Computed values

With r2SCAN, we obtain for Tm2S3 in Ia-3 an average on-site IFC (Tm) of 143 N/m and an average on-site IFC (S) of 119 N/m. With r2SCAN, we obtain for Ca2GaVO6 in P21/c an average on-site IFC (Ca) of 122 N/m, an average on-site IFC (Ga) of 255 N/m, an average on-site IFC (V) of 368 N/m and an average on-site IFC (O) of 194 N/m. With r2SCAN, we obtain for stannite copper zinc germanium selenide in #121 an average on-site IFC (Cu) of 70 N/m, an average on-site IFC (Zn) of 87 N/m, an average on-site IFC (Ge) of 182 N/m and an average on-site IFC (Se) of 138 N/m. With r2SCAN, we obtain for BaGa2H2 in P-3m1 an average on-site IFC (Ba) of 74 N/m, an average on-site IFC (Ga) of 123 N/m and an average on-site IFC (H) of 66 N/m. With r²SCAN+rVV10, we obtain for ilmenite-type TiSnO3 in #148 an average on-site IFC (Ti) of 332 N/m, an average on-site IFC (Sn) of 168 N/m and an average on-site IFC (O) of 198 N/m. With r2SCAN, we obtain for Pd3Se2 in #155 an average on-site IFC (Pd) of 123 N/m and an average on-site IFC (Se) of 125 N/m. With r2SCAN, we obtain for monoclinic copper germanium sulfide an average on-site IFC (Cu) of 68 N/m, an average on-site IFC (Ge) of 211 N/m and an average on-site IFC (S) of 154 N/m. With r²SCAN+rVV10, we obtain for EuCl2 in Pnma an average on-site IFC (Eu) of 75 N/m and an average on-site IFC (Cl) of 61 N/m. With r²SCAN+U, we obtain for Ba3Ta2MoO9 in #164 an average on-site IFC (Ba) of 99 N/m, an average on-site IFC (Ta) of 426 N/m, an average on-site IFC (Mo) of 351 N/m and an average on-site IFC (O) of 174 N/m. Calculations on praseodymium orthotantalate in #14 with r2SCAN yield an average on-site IFC (Pr) of 206 N/m, an average on-site IFC (Ta) of 477 N/m and an average on-site IFC (O) of 210 N/m. Calculations on rubidium copper trichloride in #15 with r²SCAN+rVV10 yield an average on-site IFC (Rb) of 23 N/m, an average on-site IFC (Cu) of 112 N/m and an average on-site IFC (Cl) of 66 N/m. With r2SCAN, we obtain for ZrAuIn in #216 an average on-site IFC (Zr) of 157 N/m, an average on-site IFC (Au) of 165 N/m and an average on-site IFC (In) of 127 N/m. Calculations on 12R-Cs2NaCrF6 with r²SCAN+U yield an average on-site IFC (Cs) of 41 N/m, an average on-site IFC (Na) of 64 N/m, an average on-site IFC (Cr) of 456 N/m and an average on-site IFC (F) of 103 N/m. Calculations on Zr4RhZn in #123 with r2SCAN yield an average on-site IFC (Zr) of 140 N/m, an average on-site IFC (Rh) of 54 N/m and an average on-site IFC (Zn) of 73 N/m. Calculations on PZT 20/80 in #35 with r2SCAN yield an average on-site IFC (Pb) of 99 N/m, an average on-site IFC (Zr) of 353 N/m, an average on-site IFC (Ti) of 382 N/m and an average on-site IFC (O) of 170 N/m. Calculations on strontium zinc oxide in #166 with r2SCAN yield an average on-site IFC (Sr) of 123 N/m, an average on-site IFC (Zn) of 294 N/m and an average on-site IFC (O) of 192 N/m.